Computed values

[PBE] (100)-oriented SiGe surface (Pmma), d_slab = 7.9 Å, hydrogen termination: electron affinity = 3.3 eV
[r2SCAN] fcc metallic silver, substitutional gold dopant (AuAg), 1 in every 27 substituted (remark: doubtful): mean density of states in a window of roughly ±0.4 eV centred on EF = 0.274 states/eV per atom
[LDA] InTiF4 (P-43m): largest atomic spin magnetic moment = 0.851 μB
[PET-MAD-S 1.6 (machine-learned potential)] Sn2GeSi (P3m1), neutral hydrogen in an interstitial position (H_i), -0.75% biaxial (0001) strain, 36-atom supercell, elemental reference states: formation energy E_f = 0.9 eV
[r2SCAN] hcp elemental magnesium, neutral interstitial magnesium (Mg_i), 36 atoms/cell: mean density of states in a window of roughly ±0.4 eV centred on EF = 0.349 states/eV per atom
[RPBE] NbWSe3Te (P3m1), bismuth-for-tungsten substitution (BiW), 1 in every 4 substituted (remark: doubtful: the average over energy may be far from the value at the Fermi level itself, and can even change the other way): mean density of states in a window of roughly ±0.4 eV centred on EF = 0.551 states/eV per atom
[PET-OMat-S (machine-learned potential)] TaVTe4Se4 (P2): bulk elastic modulus = 41 GPa
[r2SCAN] Hf2ZrTi2N5 (R3m): mean density of states in a window of roughly ±0.4 eV centred on EF = 0.322 states/eV per atom
[LDA] Sb4S3Te3 (Cm), neutral antisite sulfur on the tellurium sublattice (STe) (site 2 of 3), 30-atom cell, chemical potentials of the pure elements (remark: doubtful: it includes the strain energy of another functional's geometry): formation energy E_f = -0.3 eV
[RPBE] In4AlGaAs6 (Cm): hole conductivity effective mass (directional harmonic mean) = 0.069 m₀
[PBE] iron monosulfide, ultrathin sheet: cell parameter a = 3.590 Å, thickness d from the bottommost to the topmost atom = 2.437 Å
[SevenNet-l3i5 (machine-learned potential)] (010)-oriented CoNiCuAl3 surface (Amm2), 8.2 Å thin film: surface energy σ = 1.3 J/m²
[PBEsol] Pt2Pd2Se4Te3S, ultrathin sheet: computed band gap Eg = 1.3 eV
[r2SCAN] Sn2SO3 (R-3m), neutral tin vacancy (VSn) (6-fold site), 24 atoms/cell: M_tot per cell = 4.002 μB, largest atomic spin magnetic moment = 0.634 μB
[PBEsol] (101)-oriented MoCo surface (P4/mmm), 17.0 Å thin film: mean density of states in a window of roughly ±0.2 eV centred on EF = 0.874 states/eV per atom
[PBEsol] trigermanium tetranitride (I-43d), neutral germanium vacancy (VGe), 28 atoms/cell: M_tot per cell = 4 μB
[PBEsol] Cd5MgS5Se (P31m), (10-10) surface, 18.6 Å film: computed band gap Eg = 1.6 eV
[HSE06@PBE] Ga3PAs2 (Imm2): computed band gap Eg = 1.7 eV
[PBEsol] (11-20)-oriented cobalt monoselenide surface (P63/mmc), 5.3 Å thin film: WF = 4.9 eV
[PBEsol] Na3LiS4 (P-6m2): cell parameter a = 4.316 Å, lattice constant c = 10.15 Å, crystal density = 2.070 g/cc, ⟨dNN⟩ = 2.477 Å, minimum nearest-neighbour distance = 2.141 Å
[PBE] O3-NaCoO2 (R-3m), (11-20) surface, 10.1 Å film (remark: doubtful: the gap is so narrow that the bands may be crossed or inverted): computed band gap Eg = 0.0 eV
[PBE] NbMoSe2Te2 (P3m1): mean density of states in a window of roughly ±0.4 eV centred on EF = 0.451 states/eV per atom
[PBE] Na2AgBi3S6 (P-1), neutral Bi-on-Na antisite, 24-atom cell, from the pure elements (remark: doubtful): formation energy E_f = 3.0 eV
[PBEsol+D3(BJ)] SnGeO4 (Cmmm), neutral O interstitial, 24-atom cell, from the pure elements (remark: doubtful: it includes the strain energy of another functional's geometry): formation energy E_f = 1.5 eV